| compound | symmetry | method | volume [Å³ per atom] |
|---|---|---|---|
| zinc plutonium fluoride ZnPuF5 | C2/c | r2SCAN | 15.7 |
| LaAu6Ga4 intermetallic | P-6m2 | r2SCAN | 18.7 |
| La3Mg4Pt4 intermetallic | Immm | r2SCAN | 22.5 |
| As2BK3 | C2/c | r2SCAN+rVV10 | 30.3 |
| MgRh2Ga intermetallic | P4/mmm | r2SCAN | 13.9 |
| Ca6RuGa2 intermetallic | P-62m | r2SCAN | 27.9 |
| BiGe2Sr2 | Cmmm | r2SCAN+rVV10 | 28.5 |
| Br6GeK2Sn | R3 | r2SCAN+rVV10 | 35.2 |
| AsO4Ta | P-1 | r2SCAN | 13.6 |
| magnesium tin silicide Mg4SnSi | P4/mmm | r2SCAN | 23.4 |
| MnAg2Au8 intermetallic | C2/m | r2SCAN | 17.3 |
| C3O9Pb2Rb2 | I213 | r2SCAN | 15.2 |
| TiCoRuGa | F-43m | r2SCAN | 13.0 |
| YSc2Ag6 | C2/m | r2SCAN | 19.6 |
| AgSeTe | P1 | r2SCAN+rVV10 | 29.9 |
| Ba5Sn2As6 | Pbam | r2SCAN+rVV10 | 32.5 |
| FeO12P3SrTi | R3c | r2SCAN+U | 13.1 |
| Ca3Mg2Pd3 intermetallic | P63/mcm | r2SCAN | 22.4 |
| LaMgSn6 intermetallic | P4/mmm | r2SCAN | 26.6 |
| C8H12Cl2CuN6 | P21/c | r2SCAN+rVV10 | 10.6 |
| C16H21NO2 | P21 | r2SCAN+rVV10 | 8.4 |
| chromium protactinium fluoride CrPaF6 | I4/mmm | r2SCAN+U | 19.8 |
| rubidium copper manganese chloride Rb2CuMnCl5 | Cmc21 | r2SCAN+U+rVV10 | 26.1 |
| lanthanum iron tin oxide LaFe2SnO6 | P1 | r2SCAN+U | 12.4 |
| TiSnS3 | Pnma | r2SCAN+rVV10 | 21.5 |
| NbRu2Zn | Fm-3m | r2SCAN | 14.5 |
| Rb2BeGeO4 | Fddd | r2SCAN | 16.9 |
| strontium calcium yttrium telluride SrCa2YTe4 | P2/m | r2SCAN+rVV10 | 32.0 |
| Mn3Cm2Sb3O14 | C2/m | r2SCAN+U | 12.4 |
| YTiCo intermetallic | P4/nmm | r2SCAN | 18.9 |
| KCmSe2 | R-3m | r2SCAN+rVV10 | 29.7 |
| At2Cs4O | I4/mmm | r2SCAN+rVV10 | 46.9 |